Simulation summary

transition state of the gas-phase ligand exchange SiH3N(CH3)2 + Ga(CH3)3 → SiH2(CH3)(N(CH3)2) + GaH(CH3)2, reaction path with spin multiplicity 1; ωB97X-D3(BJ); d(Ga–H) of the forming bond 1.70 Å; Ga–H Mayer bond order (forming bond) 0.39